Na2CeAcS4 (P2/m)
functional: r2SCAN+rVV10
energy separation to the next valence band of the same spin: 1.91 eV
splitting between the highest spin-up and highest spin-down valence states: 1.95 eV

Sr2BiH (P4/nmm)
functional: r2SCAN+rVV10
bismuth electric field gradient (Vzz): -0.158 ×10²¹ V/m²
EFG asymmetry parameter η at the Bi site: 0.00
modulus of the bismuth nuclear quadrupole coupling e²Qq/h: 1.61 MHz
highest NQR transition frequency for Bi: 0.269 MHz
hydrogen electric field gradient (Vzz): -0.039 ×10²¹ V/m²
EFG asymmetry parameter η at the H site: 0.00

C28H32CdO9 (C2)
functional: r2SCAN+rVV10
cadmium electric field gradient (Vzz): -4.82 ×10²¹ V/m²
EFG asymmetry parameter η at the Cd site: 0.52

telluronevskite (Bi3TeSe2)
functional: r2SCAN+rVV10
mean Bader basin volume V_Bader of Bi: 28.9 Å³
mean Bader basin volume V_Bader of Te: 36.9 Å³
mean Bader basin volume V_Bader of Se: 32.9 Å³